Simulation summary

At the r2SCAN+U+rVV10 level, Br7Fe2Tl2 (Cm, No. 8) shows an average volume per atom of 35.3 Å^3/atom.
At the r2SCAN level, P4Rh6Sc (P-6, No. 174) shows an average volume per atom of 14.0 Å^3/atom.
At the r2SCAN level, Na3O6PaSr2 (C2/m, No. 12) shows an effective hole mass 7° away from the [101] direction of 2.3 m0, a b-axis hole effective mass of 5.1 m0 and an effective hole mass 4° away from the [10−1] direction of 8.1 m0.
At the r2SCAN level, Pd4SnTiZn2 (P4/mmm, No. 123) shows an average volume per atom of 15.3 Å^3/atom.
At the r2SCAN shifted to the HSE06 gap level, BCa3O3Sb (P63/mmc, No. 194) shows a long-wavelength refractive index of 2.25, an ε_∞ of 5.06, a refractive index at 589 nm of 2.43, a long-wavelength Δn of 0.060, an optical birefringence at 589 nm of 0.107 and an Abbe number of 8.2.
According to r2SCAN, AuCuTi (I4mm, No. 107) has a real part of the dielectric function at 633 nm of 4.0 and an imaginary part of the dielectric function at 633 nm of 20.
At the r2SCAN level, HfRuSn (P-62m, No. 189) shows a bulk elastic modulus of 172 GPa.
At the r2SCAN+rVV10 level, AlBrS (Pca21, No. 29) shows a c-axis hole effective mass of 2.7 m0, a b-axis hole effective mass of 3.1 m0 and a hole effective mass along the a axis of 3.4 m0.
At the r2SCAN+rVV10 shifted to the HSE06 gap level, MgPtF6 (C2/m) shows a real part of the refractive index for E ∥ b at 589 nm of 1.61, a refractive index n at 37° from [100] (λ = 589 nm) of 1.63 and a principal refractive index at 589 nm (axis inclined 50° to c) of 1.72.
At the r2SCAN level, Cu3Ge (I4/mmm, No. 139) shows a volume-normalized absorption cross section of a small nanosphere in water (400–700 nm) of 22 μm²/μm³ and a volume-normalized absorption cross section of a small nanosphere in water (700–1350 nm) of 2.7 μm²/μm³.
According to r2SCAN, Ba3In4Ir4 (I-43m, No. 217) has an In quadrupolar coupling magnitude of 398 MHz and a highest zero-field quadrupole resonance frequency of the In nuclei of 66.3 MHz.
At the r2SCAN+rVV10 level, C2H5CuO4P (P21/c, No. 14) shows a Cu 3d orbital occupancy per atom of 9.2, a centre of gravity of the occupied Cu 3d states with respect to the top of the valence band of -1.72 eV, a H 1s orbital occupancy per atom of 0.6, a centre of gravity of the occupied H 1s states with respect to the top of the valence band of -6.00 eV, a C 2p orbital occupancy per atom of 3.2 and a centre of gravity of the occupied C 2p states with respect to the top of the valence band of -3.88 eV.
At the r2SCAN level, AuFe2NNi (P4/mmm, No. 123) shows a DOS(E_F) of 0.39 per eV per atom.
According to r2SCAN, ScW2 (P63/mmc, No. 194) (remark: metallic, and in good metals electrons carry most of the heat) has a K/μ of 3.04, a longitudinal acoustic velocity of 4.66 km/s, a speed of sound (transverse waves) of 2.23 km/s, a v_m of 2.51 km/s, a Debye temperature of 283 K and a minimum lattice thermal conductivity of 0.73 W/(m·K).
According to r2SCAN+U, BaLaNiO4 (I4mm, No. 107) has an elastic shear modulus of 65.4 GPa, a Young modulus of 169 GPa, a transverse contraction ratio of 0.29, a crystallographic density D_x of 6.81 g/cm³, a B of 133 GPa and an A^U of 0.09.
According to r2SCAN, As4Mg3Ni7 (C2/m, No. 12) has an interband imaginary permittivity ε″ at 0.5 eV of 88, an interband imaginary permittivity ε″ at 0.75 eV of 49, an interband imaginary permittivity ε″ at 1 eV of 27, an interband imaginary permittivity ε″ at 1.25 eV of 22, an interband imaginary permittivity ε″ at 1.5 eV of 17 and an interband imaginary permittivity ε″ at 2 eV of 16.